## a-InGaZnO4 (6.9 OH/nm²), surface Ga atom (bonded to 4 O, and to N of the adsorbate; 2.3 Å below the adsorbate-free surface's top heavy atom) beside intact adsorbed aniline, at a coverage of 0.86/nm²
HSE06 ΔSCF on r2SCAN+rVV10 geometries results
remark: its lab check passed, but had no case like this; one small patch, and a learned potential made the glass; the surface is metastable, as it has a lower form
E_B(Ga 2p3/2) − E_B(substrate Ga 2p3/2): 0.51 eV